Calculated properties

An O atom (in a molecule with no bond to the surface; bonded to H and C; donating an H bond to O) of intact adsorbed acetic acid on α-cristobalite SiO2(101) with 2.4 OSiMe3 and 2.4 OH per nm² (coverage 0.61 per nm²) was studied in HSE06 ΔSCF on r²SCAN+rVV10 geometries (remark: its lab check passed, but had no case like this; one of several forms of this termination; at best metastable, as a reacted form is lower), where its O 1s XPS binding energy referred to the vacuum level of the surface before adsorption and calibrated to a single measured peak equals 538.58 eV and its O 1s BE shift from the substrate signal equals 1.36 eV.

A C atom (in C2H5; bonded to 2 H and C, and to 3 Ru of the surface) of the adsorbed product of the step ZnEt2 → ZnEt* + Et* on bare Ru(0001) (coverage 0.99 per nm²) was studied in PBEsol ΔSCF on r²SCAN+rVV10 geometries (remark: not checked against measurements; the product may have lower forms), where its shift in carbon 1s binding energy from that of C bonded to 3 H and C in diethylzinc (DEZ) vapor, once the pre-adsorption surface work function is added equals -0.71 eV.

The $\mathrm{Va_{Ta}}$ defect in TaSi$_{2}$ in P6$_{2}$22 was studied in r²SCAN + dilute-defect thermodynamics (remark: not checked against measurements), where its effective E$_{f}$ of the defect in stoichiometric material at low T equals 1.95 eV.

Within r²SCAN+rVV10, MoO2Cl2 adsorbed on a full inhibitor layer of acetic acid (bound by AcOH + OH* → C2H3O2* + H2O; 5.7 per nm²) on wurtzite-structure (B4) CoO(0001) with 5.7 bridging OH per nm², standing in for the native oxide of cobalt (1.40 nm² supercell) (remark: its electronic state is in doubt) is found to have a minimum O(molecule)–H(inhibitor) distance of 2.48 angstrom, a vertical position of the precursor's Mo atom relative to the topmost non-hydrogen atom of the unperturbed layer, positive above of 3.0 angstrom and a net charge of the adsorbed molecule by Bader charge analysis of -0.18 e.

the dissociation of adsorbed Cp into cyclo[CCHCHCHCH]* and H* on the Co/Si-terminated CoSi$_{2}$(110) surface was studied in harmonic transition-state theory on r²SCAN+rVV10//rev-vdW-DF2 (remark: the same calculation in rev-vdW-DF2 missed its lab check on barriers), where its lg(k$_{fwd}$/s⁻¹) at 200 °C equals 3.0, its lg(k$_{fwd}$/s⁻¹) at 300 °C equals 4.9, its lg(k$_{fwd}$/s⁻¹) at 400 °C equals 6.3 and its log10(k$_{rev}$/s⁻¹) at 300 °C, per site at unit coverages equals 5.3.

Within binary-encounter-Bethe (BEB) theory on Hartree-Fock orbitals with an ωB97M-V threshold, gaseous ZrH3Cl (name: chlorotrihydridozirconium) (remark: not checked against measurements; Hartree-Fock's electronic state may differ from DFT's) is found to have a peak electron-impact total ionization cross section (TICS) of 9.00 Å² and an E(σ$_{max}$) for electron-impact ionization of 65 eV.

the Langmuir–Hinshelwood step H$_{2}$O* + I* → HI* + OH* on the Si-terminated (10-11) plane of hexagonal-phase MoSi$_{2}$ was studied in rev-vdW-DF2 (remark: this method missed its lab check; the surface itself rearranges), where its activation barrier from reactants adsorbed at infinite separation equals 0.75 eV.

The $\mathrm{Cu_{Sn}}$ defect in cassiterite (SnO$_{2}$) was studied in HSE06, where its shortest Cu–O bond length, q = +1 equals 1.94 angstrom, its magnitude of the Cu displacement from its lattice site for defect charge +1 equals 0.02 angstrom, its shortest Cu–O bond length, q = 0 equals 1.95 angstrom, its magnitude of the Cu displacement from its lattice site for defect charge 0 equals 0.08 angstrom, its shortest Cu–O bond length, q = -1 equals 2.02 angstrom and its magnitude of the Cu displacement from its lattice site for defect charge -1 equals 0.00 angstrom.

BHOH* dissociation into BH* and OH* on Mo(111) was studied in harmonic transition-state theory on r²SCAN+rVV10//rev-vdW-DF2 (remark: the same calculation in rev-vdW-DF2 missed its lab check on barriers), where its lg(k$_{fwd}$/s⁻¹) at 200 °C equals 8.8, its lg(k$_{fwd}$/s⁻¹) at 300 °C equals 9.6, its lg(k$_{fwd}$/s⁻¹) at 400 °C equals 10.2 and its log10(k$_{rev}$/s⁻¹) at 300 °C, per site at unit coverages equals 6.7.

the gas-phase dipolar dissociation e⁻ + ZnH → Zn⁺ + H⁻ + e⁻ was studied in B2GP-PLYP-D3(BJ)//ωB97X-D3(BJ) (remark: not checked against measurements), where its 0 K thermochemical threshold energy equals 9.59 eV.

Within LAK on r²SCAN geometries, a Zn atom (bonded to 4 O; 3.24 Å from the defect) at an O vacancy holding two H (charge 0; as two H on metals; the missing O was bonded to 2 In, 1 Ga and 1 Zn; nearest metals In at 2.0 Å, Ga at 2.3 Å, In at 2.5 Å, Zn at 2.5 Å and Zn at 3.4 Å) in amorphous InGaZnO$_{4}$ with a low mass density of 4.75 g cm⁻³ (remark: such values missed their lab check; a learned potential made the glass) is found to have a ⁶⁷Zn quadrupolar coupling constant C_Q of -18.9 MHz.

(001)-oriented polar orthorhombic Hf$_{0.5}$Zr$_{0.5}$O$_{2}$ (space group Pca2_1) between short-circuited (110)-oriented molybdenum electrodes (8 cation planes thick, ordered alloy, bcc Mo strained to fit the film, abrupt single-domain model, polarization counted from cubic fluorite, with 1/2 O added and 1/2 H added for each outermost cation at its top interface, polarized toward the top interface) was studied in HSE06 band edges on the r²SCAN+rVV10 line-up (remark: this method missed its lab check), where its E$_{C}$ − E$_{F}$ at the interface that the polarisation points away from equals 2.03 eV, its Schottky barrier for electrons Φ$_{Bn}$ (P toward the contact) equals 1.90 eV, its Φ$_{p}$ (P pointing away from the interface) equals 3.73 eV and its p-type Schottky barrier with polarisation pointing towards the interface equals 3.86 eV.

HCN adsorbed on the Co (0001) facet was studied in RPBE//rev-vdW-DF2 (remark: the same calculation in rev-vdW-DF2 missed its lab check on binding energies), where its adsorption Gibbs free energy ΔG$_{ads}$(T, p) at T = 200 °C and p = 10 Pa, harmonic approximation equals 0.21 eV, its adsorption Gibbs free energy ΔG$_{ads}$(T, p) at T = 300 °C and p = 10 Pa, harmonic approximation equals 0.47 eV and its adsorption Gibbs free energy ΔG$_{ads}$(T, p) at T = 400 °C and p = 10 Pa, harmonic approximation equals 0.72 eV.

Ni2Si in Pnma (stoichiometric crystal) was studied in PBEsol + transition-state theory with r²SCAN vibrations (remark: the same calculation in r2SCAN missed its lab check on diffusion in compounds; a lower path may exist), where its activation energy for net-transport (not tracer) diffusion of Si along the a axis at 300 °C equals 2.93 eV, its base-10 logarithm of the net-transport diffusion coefficient of silicon along [100], as distinct from its tracer value, in cm²/s at 100 °C equals -41.7, its base-10 logarithm of the net-transport diffusion coefficient of silicon along [100], as distinct from its tracer value, in cm²/s at 300 °C equals -27.9 and its base-10 logarithm of the net-transport diffusion coefficient of silicon along [100], as distinct from its tracer value, in cm²/s at 400 °C equals -24.1.

Within DD-RSH-CAM, Si on O's site in ferroelectric LiNbO3 in R3c is found to have a (3+/4+) charge transition level above the VBM of 4.96 eV, a (3+/4+) charge transition level below the CBM of 1.33 eV, a (+/3+) charge transition level above the VBM of 5.06 eV, a (+/3+) charge transition level below the CBM of 1.23 eV, a (-/+) charge transition level above the VBM of 5.47 eV and a (-/+) charge transition level below the CBM of 0.82 eV.

Within transition-state theory on ωB97M(2)//PBE0-D3(BJ), the gas-phase reaction SiCl3(NHEt) → SiCl3(NH2) + C2H4 (remark: not checked against measurements) is found to have a log10 k∞ (s⁻¹) at 200 °C of -21.4, a log10 k∞ (s⁻¹) at 300 °C of -15.3 and a log10 k∞ (s⁻¹) at 400 °C of -11.0.

Within harmonic transition-state theory on rev-vdW-DF2, the surface reaction Hacac(ads) → acac(ads) + H(ads) on Cu(111) (Hacac: acetylacetone (enol), acac: acetylacetonate) (remark: this method missed its lab check on barriers) is found to have a lg(k$_{fwd}$/s⁻¹) at 200 °C of 3.5, a lg(k$_{fwd}$/s⁻¹) at 300 °C of 5.1, a lg(k$_{fwd}$/s⁻¹) at 400 °C of 6.2, a log10(k$_{rev}$/s⁻¹) at 300 °C, per site at unit coverages of 5.7 and a log10 of the reaction probability per incident gas molecule at 300 °C of -6.6.

Within HSE06, the $\mathrm{Mg_{i}}$ defect in ordered In$_{0.75}$Al$_{0.25}$As in P-43m (ordered compound, μ$_{i}$ set to the pure elements) (remark: a lower state may be missing; not checked against measurements) is found to have an E$_{form}$ (E$_{F}$ at midgap) of 0.03 eV, a q minimizing the formation energy E$_{f}$(q) at E$_{F}$ = E$_{g}$/2 above the VBM of 2 e and a defect formation energy at the valence band maximum (q = +2) of -1.01 eV.

gaseous Ca(OH) (name: hydroxocalcium) was studied in ωB97M-V without VV10//ωB97X-D3(BJ), where its dipole moment equals 1.12 D.

Within r²SCAN+rVV10, a free-standing (100) film of 4 cation layers cut from polar orthorhombic (Pca21) Hf0.5Zr0.5O2 (polar axis c, Hf and Zr in alternate planes, in-plane lattice relaxed, with areas as cut, bare, faces named by its polarization as cut) (remark: not checked against measurements; the film left that phase as it relaxed, and what it became depends on the search) is found to have an average metal–oxygen bond distance for O bonded to 2 cations at the negatively poled surface of 1.97 angstrom, a mean QTAIM charge of O coordinated by 2 cations at the negative-polarization surface of -1.24 e, an average metal–oxygen bond distance for O bonded to 4 cations at the negatively poled surface of 2.21 angstrom and a mean QTAIM charge of O coordinated by 4 cations at the negative-polarization surface of -1.37 e.

Within ωB97M-V/SMD//B3LYP-D4, the reaction of the HF$_{2}$⁻ ion with GeH(SiH$_{3}$)$_{2}$-H (a cluster model of SiGe) in water that breaks the Ge-H bond (extra explicit H2O: 3, etchant: 1 mol/L, pathway: direct, no adduct) (remark: this method missed its lab check; the change with temperature is unreliable; ωB97M-V's barriers for Ge and SiGe are far above those from measured etch rates) is found to have a ΔG‡ at 80 °C (maximum rise in G from the reactants or any prior minimum) of 143.7 kJ mol⁻¹ and a log10 of the Eyring rate constant per bond (s⁻¹) at 80 °C and 1 M etchant of -8.4.

An O atom (bonded to 3 In and 1 Ga; to 2 In and 1 Ga without the defect; 3.71 Å from the defect) at an O vacancy (charge +2; the missing O was bonded to 1 In, 1 Ga and 2 Zn; nearest metals Zn at 1.9 Å, In at 2.4 Å, Zn at 2.8 Å, Ga at 2.8 Å and Ga at 3.6 Å) in a-InGaZnO (In:Ga:Zn = 2:1:1) was studied in LAK on r²SCAN geometries (remark: such values missed their lab check; a learned potential made the glass; includes a lasting rearrangement of the glass), where its ¹⁷O C_Q equals -3.93 MHz.

Cu solute atom at an Cd lattice site near the I2 SF on (0001) of CdS in P6$_{3}$mc (net charge -1 e) was studied in r2SCAN (remark: not checked against measurements), where its dopant segregation energy at the site closest to the fault plane, taken from the side of the polar fault with the lower dopant energy, negative values meaning segregation is favored equals 0.019 eV and its dopant segregation energy at the most favorable site near the fault, taken from the side of the polar fault with the lower dopant energy, negative values meaning segregation is favored equals 0.000 eV.

Within HSE06 ΔSCF on r²SCAN geometries, an In atom (with a share of the trapped electrons; neighbours O at 2.14, 2.18, 2.22, 2.23 and 2.40 Å; nearest metal Ga at 3.06 Å; 1.94 Å from the defect) at an O vacancy (charge 0; the missing O was bonded to 2 In, 1 Ga and 1 Zn; nearest metals Ga at 1.5 Å, In at 1.9 Å, Zn at 2.0 Å, In at 2.6 Å and Ga at 3.0 Å) in a-InGaZnO (In:Ga:Zn = 3:1:2) (remark: not checked against measurements; a learned potential made the glass) is found to have an In 3d core-level binding energy shift relative to the In average in the defect-free film of -0.57 eV.

the gas-phase ion-pair formation e⁻ + AlH2(iPr) → AlH2⁻ + iPr⁺ + e⁻ was studied in CCSD(T)//ωB97X-D3(BJ) (remark: not checked against measurements), where its 0 K thermochemical threshold energy equals 9.35 eV.

Within HISS, amorphous indium gallium oxide (In:Ga = 1:2 in atomic ratio) with interstitial oxygen (peroxide-type site, coordination in charge state 0: O_a (Ga 1.83 Å, In 2.26 Å), O_b (In 2.14 Å, In 2.45 Å)) (remark: a learned potential made the glass; not checked against measurements, and a related check on crystals missed; a single hole may be bound too weakly; one site in one model; includes a lasting rearrangement of the glass) is found to have a (-/0) charge transition level below the CBM of 1.10 eV, a (2-/-) charge transition level below the CBM of 1.95 eV, a (-/0) charge transition level above the VBM of 2.68 eV and a (2-/-) charge transition level above the VBM of 1.83 eV.

Within HSE06 (partly with r²SCAN force constants) + T-matrix, Zn on C's site in 4H-SiC in P63mc (4H polytype, hexagonal (h) C site, charge +1, 3 unpaired electrons) (remark: not checked against measurements; the defect's scattering is probably a little low; a weak resonance can come from the cell's size; leaves out scattering by the defect's spin or reorientation; from a small supercell, whose images affect the defect strongly) is found to have a resonance frequency for phonon scattering of 4.0 THz.

An O atom (in C5H11O2; bonded to C, and to Si of the surface) of reacted tBuCOOH (turned into C5H11O2 (with H from the slab, on Si)) on H-terminated Si$_{0.5}$Ge$_{0.5}$(100)-(2×1) (one H per dimer atom) (coverage 0.82 × 10¹⁴ cm⁻²) was studied in r²SCAN on r²SCAN+rVV10 geometries (remark: one random arrangement of the alloy; other products may be lower), where its atoms-in-molecules (AIM) charge on O in the ground state equals -1.41 e, its q$_{Bader}$(O) with the core hole (hole charge included) equals -0.83 e and its Bader electrons gained by the adsorbate upon core-hole creation (overestimates the charge transfer) equals 0.21.

Within r²SCAN+rVV10//PBE0-D3(BJ), the gas-phase reaction AlH(CH3)F → Al(CH3) + HF (remark: not checked against measurements) is found to have a reaction enthalpy at 298 K of 320.9 kJ mol⁻¹.

Within ωB97M-V//ωB97X-D3(BJ), the gas-phase formation of SiCl$_{4}$ and TiHCl$_{3}$ from SiHCl$_{3}$ and TiCl$_{4}$ via ligand exchange (remark: not checked against measurements) is found to have an enthalpy of reaction at 298 K of 72.1 kJ mol⁻¹, a Δ$_{r}$G(100 °C, 1 bar) of 71.4 kJ mol⁻¹, a Δ$_{r}$G(200 °C, 1 bar) of 71.1 kJ mol⁻¹, a Δ$_{r}$G(300 °C, 1 bar) of 70.8 kJ mol⁻¹ and a Δ$_{r}$G(400 °C, 1 bar) of 70.3 kJ mol⁻¹.

The reaction SnCl2(g) + H* → SnHCl2* (insertion in a surface bond) at a surface Ge atom on Ge(110)-H surface (1.36 nm² surface cell) was studied in HSE06-D3(BJ)//r²SCAN+rVV10 (remark: not checked against measurements), where its E$_{a}$ from the adsorbed state equals 1.49 eV, its transition-state energy relative to the separated reactants equals 0.70 eV and its reverse activation energy equals 1.56 eV.

Within HSE06 ΔSCF on r²SCAN geometries, an O atom (neighbours Ga at 1.87 Å (which has 4 O), Ga at 1.88 Å (5 O), Ga at 1.89 Å (4 O); 2.4 Å from the defect) at an O vacancy (charge 0; the missing O was bonded to 4 Ga; nearest metals Ga at 1.5 Å, Ga at 1.8 Å, Ga at 2.3 Å, Ga at 2.3 Å and Ga at 3.4 Å) in amorphous-phase Ga$_{2}$O$_{3}$ (remark: not checked against measurements; a learned potential made the glass) is found to have an O 1s core-level binding energy shift relative to the O average in the defect-free film of 0.48 eV.